compound, system, functional, remark, result
the gas-phase ion-pair formation e⁻ + TeH(SH) → Te(SH)⁺ + H⁻ + e⁻, -, PBE0-D3(BJ)//ωB97X-D3(BJ), not checked against measurements; a ground state's spin is unsure, thermodynamic energy threshold E_thr at 0 K 10.41 eV
amorphous HfO2 with 6.7 OH per nm², "reaction O-H* + Ru(PhEt)(Et-chd) → O-Ru(PhEt)(Et-chd·H)* (Ru(PhEt)(Et-chd) = (1-ethyl-1,4-cyclohexadiene)(ethylbenzene)ruthenium), 1.19 nm² cell, gas at 10 Pa", transition-state theory on optB88-vdW//r2SCAN+rVV10, "r2SCAN+rVV10 missed its lab check on sticking probabilities; a lower path may exist; a structure isn't fully relaxed; crowded by its periodic images; one patch of a glass that a learned potential made; the product can fall back, so it assumes a further step that takes 1 s", "log10 of the net turnover frequency in s⁻¹ at 150 °C, neglecting competing reactions -7.3; log10 of the net turnover frequency in s⁻¹ at 250 °C, neglecting competing reactions -7.2; log10 of the net turnover frequency in s⁻¹ at 350 °C, neglecting competing reactions -8.6; log10 of the net turnover frequency in s⁻¹ at 450 °C, neglecting competing reactions -9.7"